With DFT-r2SCAN, we obtain for Rb4Br3I [Cmmm] a lowest zone-center optical phonon frequency (negative if imaginary) of 29.47 cm^-1, a relative permittivity ε_r (electronic contribution, averaged over directions) of 2.472 and a n_avg (long-wavelength limit, mean over directions) of 1.572. Calculations on Ti3SnC [Pm-3m] with DFT-PBEsol yield a lowest zone-center optical phonon frequency (negative if imaginary) of 170.1 cm^-1. Calculations on 1T-hafnium disulfide [No. 164] with optB88-vdW yield a lowest zone-center optical phonon frequency (negative if imaginary) of 146.7 cm^-1. Calculations on MoPt2-type VPt₂ [No. 71] (-2.25% biaxial strain in the (010) plane, other dimensions held) with DFT-HSE06 yield a lowest zone-center optical phonon frequency (negative if imaginary) of 119.7 cm^-1. With DFT-r2SCAN, we obtain for Li₃CuCl₄ [No. 160] a lowest zone-center optical phonon frequency (negative if imaginary) of 35.39 cm^-1. With DFT-HSE06, we obtain for LaRu₂GeP [No. 107] (+2% biaxial strain in the (001) plane, other dimensions held) a lowest zone-center optical phonon frequency (negative if imaginary) of 106.5 cm^-1. Calculations on PtZr₂S₃Se₃ [No. 156] with MACE-MPA-0+D3(BJ) (machine-learned potential) yield a lowest zone-center optical phonon frequency (negative if imaginary) of 20.76 cm^-1. With PET-OMat-S (machine-learned potential), we obtain for Ru2GeZn [P4/mmm] a lowest zone-center optical phonon frequency (negative if imaginary) of 101.9 cm^-1. Calculations on AlBNP [No. 25] (-3% biaxial strain in the (010) plane) with CHGNet 0.3.0 (machine-learned potential) (remark: doubtful: it relaxed to a cell whose proportions differ from the given one's by over 8%) yield a lowest zone-center optical phonon frequency (negative if imaginary) of 172.5 cm^-1. Calculations on Zn₆In₂N [No. 225] with HISS yield a lowest zone-center optical phonon frequency (negative if imaginary) of 56.83 cm^-1. With PET-OMat-S (machine-learned potential), we obtain for MoNbCN [No. 11] a lowest zone-center optical phonon frequency (negative if imaginary) of 109.1 cm^-1. With DFT-PBEsol, we obtain for BaRhCoAs₂ [No. 119] a lowest zone-center optical phonon frequency (negative if imaginary) of 89.83 cm^-1. Calculations on CaB₂SiS₆ [No. 1] with DFT-PBEsol yield a lowest zone-center optical phonon frequency (negative if imaginary) of 74.49 cm^-1, a relative permittivity ε_r (electronic contribution, averaged over directions) of 6.337 and a n_avg (long-wavelength limit, mean over directions) of 2.517. With DFT-r2SCAN, we obtain for thortveitite (scandium disilicate) (+0.5% uniaxial strain along [001]) a lowest zone-center optical phonon frequency (negative if imaginary) of 139.7 cm^-1, a relative permittivity ε_r (electronic contribution, averaged over directions) of 3.334 and a n_avg (long-wavelength limit, mean over directions) of 1.826. Experiment gives unstrained Sc2Si2O7 (C2/m) a refractive index of 1.754 (at 589 nm, least principal value). Calculations on BaO₄ [No. 10] (on the lattice of CaO4) with r2SCAN+D3(BJ) yield a lowest zone-center optical phonon frequency (negative if imaginary) of -187.3 cm^-1. Calculations on ordered Ta₅Mo₀.₅W₀.₅ [No. 12] (+0.75% biaxial strain in the (001) plane) with EAM (force field) yield a lowest zone-center optical phonon frequency (negative if imaginary) of 72.25 cm^-1.